DFT results

r²SCAN+rVV10 gives polar orthorhombic (Pca21) Hf0.5Zr0.5O2 with Ge on 6.25% of the cation sites ((001) film at 0% biaxial strain, one quasi-random Hf15Zr15Ge2O64 cell, uniform polarization reversal through the tetragonal structure) (remark: the tetragonal structure is distorted) a mean travel of the anions relative to the cations of 0.484 Å and an effective charge of an anion over its travel of -1.93 e.
r²SCAN+rVV10//rev-vdW-DF2 predicts that CH₃O(a) → HCHO(a) + H(a) on the Pt(111) facet (remark: not checked against measurements) has a reaction energy (each species adsorbed separately) of -0.46 eV.